DFT results

orthorhombic FeRuIr4 in Pmmm, orthorhombic / r2SCAN / nearest neighbours (Ir–Ir) 2.64 Å / nearest neighbours (Fe–Ir) 2.68 Å / nearest neighbours (Ru–Ir) 2.69 Å
orthorhombic CaSi in Pnma, orthorhombic / r2SCAN / nearest neighbours (Si–Si) 2.43 Å / nearest neighbours (Ca–Si) 3.07 Å